1. alpha-zinc pyrovanadate [C2/c, #15], -1.5% [001] uniaxial strain, lateral dimensions fixed: DFT (PBEsol) calculated smallest direct gap 2.528 eV
2. Cl4 Ga1 Hg1 [P-1, #2]: DFT-LDA (remark: without LO-TO splitting) top optical phonon 396 cm-1
3. ordered Mg0.5Hg0.5Te [P3m1, #156], at 4 GPa: DFT (PBEsol) volume 31.3 Å³/atom
4. Ba1 Mg1 O2 [P4/nmm, #129]: SevenNet-l3i5 (machine-learned potential) (remark: without LO-TO splitting) top optical phonon 507 cm-1
5. Cs2KInBr4 [P2/m]: DFT (PBEsol) shear modulus (Hill average) 6.34 GPa, Young's modulus (Hill average) 16.68 GPa, Poisson's ratio (Hill average) 0.317, longitudinal speed of sound in a polycrystal 2.488 km/s, transverse speed of sound in a polycrystal 1.289 km/s
6. O1 Sn2 Zr6 [P-3m1, #164]: MACE-MPA-0 (machine-learned potential) bulk modulus 125 GPa
7. Mo3AsP2 [P-6m2]: DFT (PBEsol) lowest optical phonon at the zone centre (negative if imaginary) 145.7 cm⁻¹, resistivity from phonons at 300 K (in the basal plane) 13.58 μΩ cm, resistivity from phonons at 300 K (along c) 10.40 μΩ cm, electron-phonon coupling constant λ 0.285, electrons' mean free path at 300 K 9.323 nm
8. rhombohedral germanium(II) telluride, +1% biaxial strain in (0001), no Poisson relaxation: mBEEF calculated smallest direct gap 0.552 eV
9. SnO (tin(II) oxide) [Pca21, #29], at 4 GPa: r²SCAN+rVV10 (remark: doubtful: the cell's symmetry or starting geometry may have kept it from a lower structure) lowest optical phonon at the zone centre (negative if imaginary) 72.31 cm⁻¹
10. Ge3 O8 Ti1 [C222, #21]: PBE0 calculated band gap 5.47 eV
11. ordered Mg0.25Cd0.25Hg0.25Zn0.25Se [Pm, #6]: GW (G0W0 from r²SCAN) calculated band gap 1.66 eV
12. K2 Rb1 Sc3 Te6 [Cm, #8]: PET-OMat-S (machine-learned potential) transverse speed of sound in a polycrystal 1.963 km/s, elastic Debye temperature 200.9 K